| Compound | Space group | Theory | First-neighbor distance r(Ni–Ir) [Å] | First-neighbor distance r(V–Ir) [Å] |
|---|---|---|---|---|
| VNi5Ir6 | Immm | r2SCAN | 2.55 | 2.59 |